r2SCAN meta-GGA gives Ag2SnWO6 (space group R3) (remark: doubtful) a harmonic average of the effective mass of holes over crystal directions of 2.581 m₀.
WC predicts that B6NP4As (space group P3m1) (remark: doubtful: the gap is so narrow that the bands may be inverted) has a harmonic average of the effective mass of holes over crystal directions of 0.348 m₀.
HSE06 hybrid DFT predicts that Ga4B2N4AsP (space group Cm) (remark: doubtful) has a harmonic average of the effective mass of holes over crystal directions of 0.328 m₀.
DFT (PBEsol) gives RbBrI6 (space group R-3m) a harmonic average of the effective mass of holes over crystal directions of 1.435 m₀.
TASK predicts that Au2HgSiS2Se2 (space group Fmm2) has a harmonic average of the effective mass of holes over crystal directions of 0.145 m₀.
r2SCAN meta-GGA gives Cu2InBTe4 (space group I-4) a harmonic average of the effective mass of holes over crystal directions of 0.204 m₀.
r2SCAN meta-GGA gives SrAl2As2 (space group R-3m) a harmonic average of the effective mass of holes over crystal directions of 0.175 m₀.
DFT-LDA gives Cs2InBr5 (space group P4/mmm) (remark: doubtful) a harmonic average of the effective mass of holes over crystal directions of 0.953 m₀.
r2SCAN+D3(BJ) predicts that C5F2BrI2N (space group P2_1/c) has a harmonic average of the effective mass of holes over crystal directions of 3.133 m₀.
r2SCAN+rVV10 predicts that CuCoSnS4 (space group Imma) has a harmonic average of the effective mass of holes over crystal directions of 2.032 m₀.
DFT-LDA predicts that MgCd4SeTe4 (space group R3m) has a harmonic average of the effective mass of holes over crystal directions of 0.164 m₀.
TM gives Mg2PbCl6 (space group P-31m) (+3% biaxial strain in the (0001) plane) a harmonic average of the effective mass of holes over crystal directions of 1.214 m₀, a strain-induced change in total energy of 8.160 meV/atom and an avg. in-plane stress (+ = tension) of 1.795 GPa.